| crystal | space group | system | method | remark | result |
|---|---|---|---|---|---|
| Bi₂PtSr₃ | Pnma, #62 | - | r²SCAN+rVV10 | - | elongation of the equilibrium shape 1.05; flatness of the equilibrium shape 1.18; share of the equilibrium shape on its main form of face 41 %; mean surface energy of the equilibrium shape 0.665 J/m²; formation energy of a 5 nm particle -0.840 eV per atom; sphericity of the equilibrium shape 0.92 |
| GaHo₂Se | Cmcm, #63 | neutral V(Se) | DFT (r2SCAN) | 4f moments left out | change of the net moment by a vacancy 0.00 μB |